{"compound": "hexagonal hafnium niobium nitride (HfNbN2)", "space_group": "P-6m2, hexagonal", "system": "on the lattice of HfWN2", "method": "DFT-PBEsol", "c-axis resistivity due to electron-phonon scattering at room temperature [μΩ-cm]": 43.46, "electron-phonon interaction constant lambda": 0.388}